Crystal & Space group & Case & Method & Remark & Result \\
\hline
CoSi$_{2}$ & Fm-3m & freestanding 2.45 nm (111) film, slab of 24 atomic planes cleaved to leave Si 0.77 Å above the underlying Co plane on each face, conduction along [1-21] at 300 K & RPBE on rescaled r2SCAN geometries & not checked against measurements & ballistic conductance per width G/W at -0.2 eV relative to the Fermi level 26.0 G₀/nm; ballistic conductance per width G/W at -0.1 eV relative to the Fermi level 23.8 G₀/nm; ballistic conductance per width G/W at +0.1 eV relative to the Fermi level 22.9 G₀/nm; ballistic conductance per width G/W at +0.2 eV relative to the Fermi level 20.4 G₀/nm \\
fluorinated bixbyite In2O3(111), with 3.4 F per nm² & - & reaction In(C2H5)2* + F* + C2H6(g) → In(C2H5)3* + HF(g) at a top In atom (originally bonded to 3 O and 3 F), 1.78 nm² cell & rev-vdW-DF2//r2SCAN+rVV10 & not checked against measurements; a state may be metastable & energy of reaction for ligand uptake 2.35 eV \\
gaseous Al(OAc)3 & - & - & PBE0-D3(BJ) & - & d(Al-O), centre to ligand 1.917 angstrom; IAO atomic charge at the Al centre 1.44 e; QTAIM charge on the central Al 2.56 e \\
Si-Si bond-breaking attack of OH⁻(aq) on the Si(OH)$_{3}$-SiH$_{3}$ cluster model of silicon & - & 1 further explicit water, etchant at 1 mol/L, associative path & ωB97M-V/C-PCM//B3LYP-D4 & this method missed its lab check; with so few waters the separated reactants lie too high, so the etchant seems too reactive & maximum Gibbs energy rise from the reactants or any minimum to a later transition state at 25 °C 41.4 kJ mol⁻¹; common logarithm of the transition-state theory (TST) rate per bond per second in 1 molar etchant at 25 °C 5.5 \\
wurtzite ZnO containing 4.17 at.% strontium relative to total cations & - & zero stress, single Zn$_{46}$Sr$_{2}$O$_{48}$ SQS, monodomain state & r²SCAN & not checked against measurements & elastic stiffness coefficient c11 (Voigt notation) 199 GPa; elastic stiffness coefficient c12 (Voigt notation) 123 GPa; elastic stiffness coefficient c13 (Voigt notation) 110 GPa; elastic stiffness coefficient c33 (Voigt notation) 204 GPa; elastic stiffness coefficient c44 (Voigt notation) 36 GPa \\
fcc Ir(100) with 14.4 O atoms per nm², deposited at random and annealed & - & mean of 2 samples, 118 Å² surface cell & PBEsol + Boltzmann transport & the same calculation in r2SCAN missed its lab check & surface diffuseness 1 − p (0 = fully specular) 0.768; excess resistivity × film thickness per surface, thick-film limit 5.64 μΩ cm nm \\
bare Mo(110) & - & surface Mo atom (bonded to 2 H and 10 Mo, and to Si of the adsorbate; 0.1 Å above the adsorbate-free surface's top heavy atom; one of 2 alike) beside reacted SiH4 (split into SiH (on Mo) and 3 × H (on Mo)), coverage 0.89 per nm² & PBEsol ΔSCF on r2SCAN+rVV10 geometries & its lab check passed, but had no case like this; other products may be lower & Mo 3d5/2 XPS peak position on a Fermi-referenced binding-energy scale calibrated with one measured line 227.81 eV; Mo 3d5/2 BE shift from the substrate signal -0.08 eV \\
reaction CpH* → (Cp)* + H* on Ni-terminated δ-Ni2Si(100) (axes b < a < c) & - & - & optB88-vdW//rev-vdW-DF2 & the same calculation in rev-vdW-DF2 missed its lab check & energy barrier for the surface reaction from the adsorbed initial state 1.16 eV; apparent activation energy relative to the gas-phase reactant -0.91 eV \\